Sr2HfPbO6 (P4/mmm) | PBE (remark: doubtful) | hole mass (harmonic mean over directions) 1.358 m_e
GaScBN3 (Amm2) | rVV10 | hole mass (harmonic mean over directions) 3.214 m_e
HfGeSn$_2$O$_8$ (Pmm2) | rVV10 | hole mass (harmonic mean over directions) 1.613 m_e
chalcopyrite CdSiAs2 (I-42d) | mBJ | hole mass (harmonic mean over directions) 0.226 m_e
cubic perovskite caesium cadmium fluoride | r2SCAN+D3(BJ) (remark: doubtful) | hole mass (harmonic mean over directions) 1.071 m_e
KF (potassium fluoride) (Fm-3m) | SCAN (remark: doubtful) | hole mass (harmonic mean over directions) 2.835 m_e
Mg$_2$CdZnO$_4$ (R-3m) | RPBE (remark: doubtful) | hole mass (harmonic mean over directions) 1.171 m_e
Si$_2$GeO$_6$ (C222), -2% (001) biaxial strain | LDA (remark: doubtful) | hole mass (harmonic mean over directions) 2.362 m_e
Sn$_3$GeSi$_2$N$_8$ (Pm) | revPBE+D3(BJ) (remark: doubtful) | hole mass (harmonic mean over directions) 1.958 m_e
SnGeSi$_{14}$ (P-42m) | vdW-DF-C09 (remark: doubtful: the gap is so narrow that the bands may be inverted) | hole mass (harmonic mean over directions) 0.218 m_e
YGaAl$_2$N$_4$ (P3m1) | LDA | hole mass (harmonic mean over directions) 0.821 m_e
AlNbC$_2$ (P6$_3$mc), in the unit cell of GaNbC$_2$ | r2SCAN (remark: doubtful) | hole mass (harmonic mean over directions) 0.388 m_e
GeSi$_2$N$_4$ (Cc) | PBE+D3(BJ) (remark: doubtful) | hole mass (harmonic mean over directions) 1.423 m_e
CuI (copper monoiodide) (P3m1), +1% (0001) biaxial strain | GLLB-SC | hole mass (harmonic mean over directions) 0.603 m_e [measured: unstrained CuI (γ, F-43m): hole mass = 1.4 m_e]
In$_3$AlP$_2$As$_2$ (Cm) | LDA | hole mass (harmonic mean over directions) 0.101 m_e
KI (potassium iodide) (Fm-3m) | r2SCAN | hole mass (harmonic mean over directions) 1.106 m_e | melting point 864.9 K [measured: melting point = 681 °C (NaCl structure)]